{"formula": "trigonal Co2Al2Ge", "sg": "P-3m1, #164", "xc": "DFT-LDA", "DOS within ~0.2 eV of E_F [states/eV per atom]": 0.623}
{"formula": "Au2HgSiS2Se2", "sg": "C2", "case": "on the lattice of Ag2HgSiS2Se2", "xc": "PET-OMat-S (machine-learned potential)", "remark": "without LO-TO splitting", "highest Γ-point phonon frequency [cm-1]": 450}
{"formula": "Ga3AlN2Sb2", "sg": "Pmm2", "xc": "HSE06 hybrid DFT", "formation energy per atom [eV/atom]": -0.01}
{"formula": "tetragonal GaAlN2", "sg": "P4/nmm, #129", "case": "(001)-plane biaxial strain: -0.8%", "xc": "HSE06 hybrid DFT", "calculated direct band gap [eV]": 3.807}
{"formula": "orthorhombic Nb2Pd", "sg": "Fmmm, #69", "case": "(100)-plane biaxial strain: -1%", "xc": "DFT (PBEsol)", "DOS within ~0.2 eV of E_F [states/eV per atom]": 0.691, "⟨v_F⟩ [10⁵ m/s]": 5.063, "strain energy per atom [meV per atom]": 1.584, "average of the two in-plane principal stresses (tension taken as positive) [GPa]": -1.494}
{"formula": "ScHfPtPd", "sg": "F-43m", "xc": "vdW-DF-cx", "DOS within ~0.2 eV of E_F [states/eV per atom]": 0.826, "⟨v_F⟩ [10⁵ m/s]": 4.791}
{"formula": "Cs2MgZnSTe2", "sg": "Cm", "xc": "PET-OMAD-S (machine-learned potential)", "isotropic shear modulus μ (Hill approximation) [GPa]": 10.78, "Young's modulus (Voigt–Reuss–Hill average) [GPa]": 27.29, "VRH Poisson's ratio": 0.265, "polycrystalline longitudinal sound velocity [km s⁻¹]": 2.742, "transverse sound velocity v_t of the polycrystalline aggregate [km s⁻¹]": 1.550, "elastic Debye temperature θ_D [K]": 158.5}
{"formula": "monoclinic Cs2ScAlTe4", "sg": "C2, #5", "case": "under biaxial strain of +3% in the (001) plane, other dimensions fixed", "xc": "r2SCAN meta-GGA", "strain energy per atom [meV per atom]": 5.292, "average of the two in-plane principal stresses (tension taken as positive) [GPa]": 0.580}